Crystal & Space group & Functional & Result \\
\hline
Lu$_{4}$Ni$_{13}$C$_{4}$ & No. 65 & r2SCAN & DOS at the Fermi level 0.47 per eV per atom \\
Ba$_{2}$Pt & No. 164 & r2SCAN+rVV10 & bulk modulus 16 GPa \\
ScZrPdPt & No. 216 & r2SCAN & average Sc Bader charge 1.64 e; average Zr Bader charge 1.68 e; average Pd Bader charge -1.32 e; average Pt Bader charge -1.99 e \\
Cs$_{2}$Li$_{2}$ThTe$_{4}$ & No. 12 & r2SCAN+rVV10 & CBM effective mass 0.71 m0 \\
CoPd$_{3}$ & No. 139 & r2SCAN & average Co Bader charge 0.60 e; average Pd Bader charge -0.20 e \\
Ba$_{2}$AuSi$_{2}$ & No. 12 & r2SCAN & unscreened Drude plasma energy 1.77 eV; lowest principal unscreened plasma frequency 1.08 eV; lowest plasmon excitation energy 10.78 eV; solar energy absorption of an opaque layer 57 %; luminous transmittance of a 10 nm thick film 36 %; width of the energy range where the principal components of Re ε differ in sign 0.00 eV \\
FePd$_{7}$Cu$_{4}$ & No. 164 & r2SCAN & iron 3d density of states at the Fermi energy per eV per iron atom 0.89; palladium 4d density of states at the Fermi energy per eV per palladium atom 0.37; copper 3d density of states at the Fermi energy per eV per copper atom 0.14 \\
ZnTeF$_{6}$ & No. 148 & r2SCAN & E(VB) − E(VB−1) 2.13 eV \\
Ac(OH)$_{3}$ & No. 176 & r2SCAN & average Bader volume of Ac 20.5 Å^3; average Bader volume of O 15.7 Å^3; average Bader volume of H 3.7 Å^3 \\
MgPt$_{6}$Al$_{5}$ & No. 12 & r2SCAN & electric field gradient (EFG) V$_{zz}$ at magnesium nuclei -0.38 ×10²¹ V/m²; EFG asymmetry parameter η at the Mg site 0.33; Mg quadrupolar coupling magnitude 1.83 MHz; Mg NQR frequency ν$_{NQR}$ (highest line) 0.539 MHz \\
Mg$_{2}$CrTa$_{2}$O$_{8}$ & No. 2 & r2SCAN+U & K/G 2.06; compressional wave velocity 5.64 km s⁻¹; transverse sound velocity 3.06 km s⁻¹; average acoustic velocity 3.42 km s⁻¹; T$_{D}$ 452 K; minimum lattice thermal conductivity 1.3 W/m·K \\
Nd$_{2}$O$_{2}$(O$_{2}$) & No. 12 & r2SCAN & average Bader volume of Nd 16.5 Å^3; average Bader volume of O 13.6 Å^3 \\
MgAtBr & C2/m & r2SCAN+rVV10 & per-atom electron population of the occupied At(6p) states 5.6; barycentre of the filled part of the At 6p band referenced to the valence band edge E$_{v}$ -1.57 eV; per-atom electron population of the occupied Br(4p) states 5.7; barycentre of the filled part of the Br 4p band referenced to the valence band edge E$_{v}$ -3.01 eV \\
Ba$_{2}$Pd$_{2}$Ag & No. 15 & r2SCAN & unscreened Drude plasma energy 2.54 eV; lowest principal unscreened plasma frequency 1.98 eV; lowest plasmon excitation energy 7.27 eV; solar energy absorption of an opaque layer 52 %; luminous transmittance of a 10 nm thick film 37 %; width of the energy range where the principal components of Re ε differ in sign 0.00 eV \\
Cs2CdZnSb2 & Ibam & r2SCAN+rVV10 & R(450 nm) 46 %; R(550 nm) 40 %; R(633 nm) 34 %; R(650 nm) 34 % \\
GdPoCl & P4/nmm & r2SCAN+rVV10 & barycentre of the filled part of the Cl 3p band referenced to the valence band edge E$_{v}$ -5.16 eV \\
BaPtZn$_{2}$ & No. 63 & r2SCAN & unscreened Drude plasma energy 4.20 eV; lowest principal unscreened plasma frequency 2.89 eV; lowest plasmon excitation energy 6.42 eV; −ε$_{1}$/ε$_{2}$ at 633 nm 0.55; solar energy absorption of an opaque layer 40 %; luminous transmittance of a 10 nm thick film 37 % \\
MgTi2Mo & P4/mmm & r2SCAN & real part ε$_{1}$ of the complex permittivity for 633 nm light 2.6; absorptive part ε$_{2}$ of the complex permittivity for 633 nm light 22 \\
Rb$_{2}$(O$_{2}$)F$_{6}$ & No. 1 & r2SCAN & per-atom electron population of the occupied Rb(4p) states 6.0; barycentre of the filled part of the Rb 4p band referenced to the valence band edge E$_{v}$ -7.18 eV; per-atom electron population of the occupied O(2p) states 3.4; barycentre of the filled part of the O 2p band referenced to the valence band edge E$_{v}$ -6.82 eV; per-atom electron population of the occupied F(2p) states 5.4; barycentre of the filled part of the F 2p band referenced to the valence band edge E$_{v}$ -1.72 eV \\
CaCo$_{2}$O$_{4}$ & No. 88 & r2SCAN+U & Co quadrupolar coupling magnitude 70.3 MHz; Co NQR frequency ν$_{NQR}$ (highest line) 14.9 MHz; electric field gradient (EFG) V$_{zz}$ at oxygen nuclei 6.93 ×10²¹ V/m²; EFG asymmetry parameter η at the O site 0.75; O quadrupolar coupling magnitude 4.29 MHz; O NQR frequency ν$_{NQR}$ (highest line) 1.18 MHz \\
ZnC4O4·2H2O & C2/c & r2SCAN shifted to the HSE06 gap & n$_{b}$(589 nm) 1.57; RI at 589 nm (vibration direction 16° from a) 1.62; n (λ = 589 nm, E at 50° to c) 1.94 \\
RbMnZnH$_{6}$ & No. 187 & r2SCAN & Mn quadrupolar coupling magnitude 67.3 MHz; Mn NQR frequency ν$_{NQR}$ (highest line) 20.2 MHz; electric field gradient (EFG) V$_{zz}$ at zinc nuclei 7.06 ×10²¹ V/m²; EFG asymmetry parameter η at the Zn site 0.00; Zn quadrupolar coupling magnitude 20.8 MHz; Zn NQR frequency ν$_{NQR}$ (highest line) 6.25 MHz \\
C13H14Co & Pc & r2SCAN+rVV10 shifted to the HSE06 gap & n (λ = 589 nm, E at 33° to c) 1.80; RI at 589 nm (vibration direction 54° from a) 1.85; n$_{b}$(589 nm) 1.94 \\
ZnScInTe$_{3}$ & No. 62 & r2SCAN+rVV10 & E(VB) − E(VB−1) 0.00 eV \\